First-principles data

| Formula | Space group | System | Theory | Calculated band gap [eV] |
|---|---|---|---|---|
| S3 Se3 V1 W2 | Cm, no. 8 | - | SCAN+rVV10 | 0.00 |
| Al3 Ge1 Ru4 | P4/mmm, no. 123 | - | WC | 0.00 |
| Be1 S2 Te1 Zn2 | P3m1, no. 156 | - | r2SCAN | 0.97 |
| Mo1 Ti5 | Cmmm, no. 65 | in the V5Mo lattice | r2SCAN+rVV10 | 0.00 |
| TiSnPtS6 | P3m1 | +3.6% shear strain between [1-100] and [11-20] | SG4 | 0.19 |
| Ag2PbSTe2 | Cmc21 | - | r2SCAN | 0.00 |
| Al1 As2 B4 P3 | R3m, no. 160 | at p = 3 GPa | revPBE0 | 1.51 |
| Hf1 La2 O7 Zr1 | Cm, no. 8 | - | r2SCAN | 4.59 |
| Ga1 La1 N1 Pt1 | P4/nmm, no. 129 | - | r2SCAN+SOC | 0.00 |
| ordered Ta0.5Nb1.5Se | P4mm, no. 99 | +3% isotropic strain within the (001) plane | HSE06+D3(BJ) | 0.00 |
| As4 Ga3 In4 P3 | R3m, no. 160 | under uniaxial strain of -3% in the [0001] direction | TASK | 0.94 |
| Ba4 Cu1 Pt2 Sb4 Zn1 | Imm2, no. 44 | under uniaxial strain of -3% in the [001] direction | HSE06 | 0.00 |